{"formula": "platinum", "sg": "Fm-3m", "xc": "PBE0", "Pt spin moment [μB]": 0.57}